Simulation summary

[DD-RSH-CAM] C₂₈H₁₆N₂ (#15), pressure: 6 GPa: calculated band gap Eg = 2.64 eV
[DFT-HSE06] Cs₂PdTe₂ (#71): calculated band gap Eg = 1.31 eV